Simulation summary

- In4GeSb2Te (space group I-42m, No. 121), V_Te^{×}, Te-rich: r2SCAN+rVV10 E_f 3.01 eV
- (10-10)-oriented TiRuP surface (space group P-62m, No. 189), TiRuP-terminated, with Ru beneath: DFT (r2SCAN) WF 4.40 eV